HSE06 on r2SCAN geometries run on amorphous Ga-Zn oxide (Ga:Zn = 1:1), Zn atom (bonded to 5 O; 3.57 Å from the defect) at an O vacancy holding one H (charge -1; as H on metal; the missing O was bonded to 1 Ga and 2 Zn; nearest metals Zn at 1.5 Å, Zn at 2.1 Å, Ga at 2.7 Å, Ga at 2.9 Å and Ga at 3.4 Å) (remark: such values missed their lab check; a learned potential made the glass; metals trap two of the electrons) finished: ⁶⁷Zn C_Q = -14.5 MHz
LAK on r2SCAN geometries run on a-In–Ga–Zn–O with cation ratio In:Ga:Zn = 2:1:2, Zn atom (bonded to 4 O; 3.28 Å from the defect) at an O vacancy holding two H (charge +2; as one H on metal and a hydroxyl; the missing O was bonded to 2 In and 1 Zn; nearest metals In at 1.8 Å, Zn at 2.5 Å, Zn at 2.7 Å, In at 2.8 Å and Zn at 3.2 Å) (remark: such values missed their lab check; a learned potential made the glass; the structure isn't a minimum in HSE06; includes a lasting rearrangement of the glass; the sign means little, as η is near 1) finished: ⁶⁷Zn C_Q = 11.0 MHz
r2SCAN run on Ga-Zn-O in the amorphous phase (Ga:Zn at. ratio 1:2), Zn atom (bonded to 4 O; 3.33 Å from the defect) at an O vacancy holding one H (charge +1; as H on metal; the missing O was bonded to 4 Zn; nearest metals Zn at 1.7 Å, Zn at 1.9 Å, Zn at 2.1 Å, Zn at 2.4 Å and Zn at 3.4 Å) (remark: such values missed their lab check; a learned potential made the glass; the sign means little, as η is near 1) finished: ⁶⁷Zn C_Q = -15.5 MHz, asymmetry ηQ of the quadrupole coupling tensor = 0.98
r2SCAN run on amorphous Ga-Zn oxide (Ga:Zn = 1:5), Zn atom (bonded to 4 O; 3.53 Å from the defect) at an O vacancy holding two H (charge +2; as one H on metal and a hydroxyl; the missing O was bonded to 1 Ga and 3 Zn; nearest metals Ga at 1.7 Å, Zn at 2.1 Å, Zn at 2.1 Å, Zn at 2.3 Å and Zn at 3.4 Å) (remark: such values missed their lab check; a learned potential made the glass) finished: ⁶⁷Zn C_Q = 15.9 MHz, asymmetry ηQ of the quadrupole coupling tensor = 0.57
HSE06 on r2SCAN geometries run on In-Zn-O in the amorphous phase (In:Zn at. ratio 1:2), Zn atom (bonded to 4 O at 1.92 to 2.11 Å), pristine, quenched model 3 (remark: such values missed their lab check; a learned potential made the glass) finished: ⁶⁷Zn C_Q = -25.2 MHz
r2SCAN run on Ga-Zn-O in the amorphous phase (Ga:Zn at. ratio 5:1), Zn atom (bonded to 5 O; to 4 O without the defect; 3.09 Å from the defect) at an O vacancy with one H 2.8 Å away (charge -1; as H on metal; the missing O was bonded to 3 Ga; the metals nearest to the vacant site are Ga at 1.5 Å, Ga at 1.6 Å, Ga at 2.3 Å, Ga at 2.9 Å and Ga at 3.1 Å) (remark: such values missed their lab check; a learned potential made the glass; metals trap two of the electrons) finished: ⁶⁷Zn C_Q = 12.6 MHz, asymmetry ηQ of the quadrupole coupling tensor = 0.51
r2SCAN run on non-crystalline InGaZnO4, Zn atom (bonded to 4 O; 2.44 Å from the defect) at interstitial H (charge -1; as H on metal; nearest metals In at 1.8 Å, In at 2.2 Å, Zn at 2.4 Å, Ga at 3.1 Å and Ga at 3.3 Å) (remark: such values missed their lab check; a learned potential made the glass; usually not the lowest form at this charge; includes a lasting rearrangement of the glass) finished: ⁶⁷Zn C_Q = -21.4 MHz, asymmetry ηQ of the quadrupole coupling tensor = 0.43
r2SCAN run on In-Zn-O in the amorphous phase (In:Zn at. ratio 1:3), Zn atom (neighbours O at 1.90, 2.01 and 2.05 Å; H at 1.62 Å; nearest metal Zn at 2.97 Å; 1.62 Å from the defect) at an O vacancy holding one H (charge -1; as H on metal; the missing O was bonded to 2 In and 1 Zn; nearest metals Zn at 1.9 Å, In at 2.1 Å, In at 2.2 Å, Zn at 2.6 Å and Zn at 2.9 Å) (remark: such values missed their lab check; a learned potential made the glass; it may ionize in a larger cell; metals trap two of the electrons, and in HSE06 such forms are almost never as stable as charge +1) finished: ⁶⁷Zn C_Q = -23.9 MHz, asymmetry ηQ of the quadrupole coupling tensor = 0.14
r2SCAN run on amorphous Ga-Zn oxide (Ga:Zn = 2:1), Zn atom (bonded to 4 O at 1.95 to 2.09 Å), defect-free, quenched sample 7 (remark: such values missed their lab check; a learned potential made the glass) finished: ⁶⁷Zn C_Q = 33.4 MHz, asymmetry ηQ of the quadrupole coupling tensor = 0.67
r2SCAN run on a-In–Ga–Zn–O with cation ratio In:Ga:Zn = 1:1:2, Zn atom (bonded to 5 O; to 4 O without the defect; 3.75 Å from the defect) at an O vacancy holding two H (charge 0; as two H on metals; the missing O was bonded to 1 Ga and 2 Zn; nearest metals Ga at 1.9 Å, Zn at 1.9 Å, Zn at 2.1 Å, Zn at 3.1 Å and Ga at 3.3 Å) (remark: such values missed their lab check; a learned potential made the glass) finished: ⁶⁷Zn C_Q = 13.1 MHz, asymmetry ηQ of the quadrupole coupling tensor = 0.25
LAK on r2SCAN geometries run on a-In–Ga–Zn–O with cation ratio In:Ga:Zn = 5:1:6, Zn atom (bonded to 4 O; 3.13 Å from the defect) at interstitial H (charge +1; as a hydroxyl; nearest metals Zn at 2.4 Å, In at 2.5 Å, In at 2.6 Å, In at 2.7 Å and In at 3.0 Å) (remark: such values missed their lab check; a learned potential made the glass; the structure isn't a minimum in HSE06) finished: ⁶⁷Zn C_Q = 14.1 MHz
r2SCAN run on a-In–Ga–Zn–O with cation ratio In:Ga:Zn = 1:2:1, Zn atom (bonded to 4 O; 3.44 Å from the defect) (the higher in coupling of 2 such) at interstitial H (charge -1; as H on metal; nearest metals Ga at 1.6 Å, In at 2.1 Å, Zn at 2.9 Å, Zn at 3.4 Å and Zn at 3.4 Å) (remark: such values missed their lab check; a learned potential made the glass; usually not the lowest form at this charge; includes a lasting rearrangement of the glass) finished: ⁶⁷Zn C_Q = 20.9 MHz, asymmetry ηQ of the quadrupole coupling tensor = 0.58
HSE06 on r2SCAN geometries run on a-In–Ga–Zn–O with cation ratio In:Ga:Zn = 1:3:6, Zn atom (bonded to 4 O; 3.32 Å from the defect) at an O vacancy with one H 3.7 Å away (charge -1; as H on metal; the missing O was bonded to 1 Ga and 3 Zn; the metals nearest to the vacant site are Ga at 1.3 Å, Ga at 1.7 Å, Zn at 2.3 Å, Zn at 3.3 Å and Zn at 3.4 Å) (remark: such values missed their lab check; a learned potential made the glass; metals trap two of the electrons, and in HSE06 such forms are almost never as stable as charge +1) finished: ⁶⁷Zn C_Q = 11.1 MHz
HSE06 on r2SCAN geometries run on a-In–Ga–Zn–O with cation ratio In:Ga:Zn = 2:1:3, Zn atom (neighbours O at 1.90, 1.91, 2.04, 2.19 and 2.43 Å; nearest metal Zn at 2.58 Å; 2.49 Å from the defect) at interstitial H (charge +1; as a hydroxyl; nearest metals Zn at 2.4 Å, Zn at 2.5 Å, In at 2.5 Å, Ga at 2.7 Å and In at 2.7 Å) (remark: such values missed their lab check; a learned potential made the glass; includes a lasting rearrangement of the glass) finished: ⁶⁷Zn C_Q = 28.9 MHz, asymmetry ηQ of the quadrupole coupling tensor = 0.67
HSE06 on r2SCAN geometries run on In-Zn-O in the amorphous phase (In:Zn at. ratio 1:5), Zn atom (bonded to 4 O; 3.48 Å from the defect) at an O vacancy holding one H (charge +1; as H on metal; the missing O was bonded to 2 In and 2 Zn; nearest metals Zn at 2.0 Å, Zn at 2.0 Å, In at 2.2 Å, In at 2.9 Å and Zn at 3.2 Å) (remark: such values missed their lab check; a learned potential made the glass) finished: ⁶⁷Zn C_Q = -15.4 MHz
HSE06 on r2SCAN geometries run on amorphous In-Ga-Zn oxide (In:Ga:Zn = 1:3:2), Zn atom (bonded to 4 O at 1.88 to 2.24 Å), defect-free, quenched sample 8 (remark: such values missed their lab check; a learned potential made the glass) finished: ⁶⁷Zn C_Q = 34.4 MHz
LAK on r2SCAN geometries run on a-In–Ga–Zn–O with cation ratio In:Ga:Zn = 2:3:1, Zn atom (bonded to 4 O; 3.63 Å from the defect) at interstitial H (charge -1; as H on metal; nearest metals Ga at 1.7 Å, Zn at 1.7 Å, Ga at 2.5 Å, In at 3.5 Å and In at 3.6 Å) (remark: such values missed their lab check; a learned potential made the glass; usually not the lowest form at this charge; includes a lasting rearrangement of the glass) finished: ⁶⁷Zn C_Q = -21.2 MHz
r2SCAN run on a-In–Ga–Zn–O with cation ratio In:Ga:Zn = 1:4:1, Zn atom (neighbours O at 1.90, 1.96, 1.98 and 2.10 Å; nearest metal Ga at 2.89 Å; 2.66 Å from the defect) at an O vacancy (charge +2; the missing O was bonded to 2 Ga and 1 Zn; nearest metals Ga at 1.6 Å, Ga at 2.4 Å, Zn at 2.7 Å, Ga at 3.0 Å and Ga at 3.5 Å) (remark: such values missed their lab check; a learned potential made the glass; includes a lasting rearrangement of the glass) finished: ⁶⁷Zn C_Q = 29.7 MHz, asymmetry ηQ of the quadrupole coupling tensor = 0.45
HSE06 on r2SCAN geometries run on a-In–Ga–Zn–O with cation ratio In:Ga:Zn = 1:1:4, Zn atom (bonded to 4 O; 2.11 Å from the defect) at an O vacancy (charge +2; the missing O was bonded to 1 In, 1 Ga and 2 Zn; nearest metals Zn at 2.1 Å, Zn at 2.3 Å, Ga at 2.3 Å, In at 2.6 Å and Ga at 2.9 Å) (remark: such values missed their lab check; a learned potential made the glass) finished: ⁶⁷Zn C_Q = 36.6 MHz
LAK on r2SCAN geometries run on amorphous In-Zn oxide (In:Zn = 2:1), Zn atom (bonded to 3 O; to 4 O without the defect; 3.73 Å from the defect) at interstitial H (charge -1; as a hydroxyl; nearest metals In at 2.4 Å, In at 2.7 Å, In at 2.7 Å, In at 2.8 Å and Zn at 2.8 Å) (remark: such values missed their lab check; a learned potential made the glass; the structure isn't a minimum in HSE06; it may ionize in a larger cell; metals trap two of the electrons, and in HSE06 such forms are almost never as stable as charge +1) finished: ⁶⁷Zn C_Q = 13.4 MHz
r2SCAN run on In-Zn-O in the amorphous phase (In:Zn at. ratio 5:1), Zn atom (bonded to 5 O; 3.71 Å from the defect) at an O vacancy holding one H (charge -1; as H on metal; the missing O was bonded to 4 In; nearest metals In at 1.9 Å, In at 2.0 Å, In at 2.3 Å, In at 2.9 Å and Zn at 3.7 Å) (remark: such values missed their lab check; a learned potential made the glass; it may ionize in a larger cell; metals trap two of the electrons, and in HSE06 such forms are almost never as stable as charge +1; the sign means little, as η is near 1) finished: ⁶⁷Zn C_Q = 17.2 MHz, asymmetry ηQ of the quadrupole coupling tensor = 0.95
LAK on r2SCAN geometries run on In-Zn-O in the amorphous phase (In:Zn at. ratio 1:1), Zn atom (bonded to 4 O; to 5 O without the defect; 3.11 Å from the defect) at interstitial H (charge -1; as a hydroxyl; nearest metals In at 2.5 Å, In at 2.5 Å, In at 2.7 Å, Zn at 2.8 Å and In at 2.9 Å) (remark: such values missed their lab check; a learned potential made the glass; it may ionize in a larger cell; metals trap two of the electrons, and in HSE06 such forms are almost never as stable as charge +1) finished: ⁶⁷Zn C_Q = 20.9 MHz
r2SCAN run on amorphous In-Ga-Zn oxide (In:Ga:Zn = 3:2:1), Zn atom (neighbours O at 2.00, 2.05, 2.06 and 2.09 Å; H at 1.70 Å; nearest metal Ga at 3.07 Å; 1.7 Å from the defect) at interstitial H (charge -1; as H on metal; nearest metals Zn at 1.7 Å, Zn at 1.8 Å, Ga at 3.1 Å, Zn at 3.1 Å and Ga at 3.2 Å) (remark: such values missed their lab check; a learned potential made the glass; usually not the lowest form at this charge) finished: ⁶⁷Zn C_Q = 17.4 MHz, asymmetry ηQ of the quadrupole coupling tensor = 0.52
HSE06 on r2SCAN geometries run on amorphous In-Ga-Zn oxide (In:Ga:Zn = 10:1:1), Zn atom (bonded to 4 O; to 5 O without the defect; 2.91 Å from the defect) at an O vacancy holding two H (charge 0; as two H on metals; the missing O was bonded to 2 In and 1 Ga; nearest metals In at 1.8 Å, In at 2.1 Å, Ga at 2.9 Å, In at 3.2 Å and In at 3.5 Å) (remark: such values missed their lab check; a learned potential made the glass) finished: ⁶⁷Zn C_Q = 37.2 MHz
HSE06 on r2SCAN geometries run on a-In–Ga–Zn–O with cation ratio In:Ga:Zn = 3:1:2, Zn atom (neighbours O at 1.91, 1.91, 2.09 and 2.21 Å; nearest metal Ga at 3.12 Å; 2.15 Å from the defect) at an O vacancy (charge +2; the missing O was bonded to 2 In and 1 Zn; nearest metals Zn at 2.2 Å, In at 2.3 Å, In at 2.4 Å, Zn at 2.7 Å and In at 3.0 Å) (remark: such values missed their lab check; a learned potential made the glass; includes a lasting rearrangement of the glass; the sign means little, as η is near 1) finished: ⁶⁷Zn C_Q = 28.3 MHz, asymmetry ηQ of the quadrupole coupling tensor = 0.91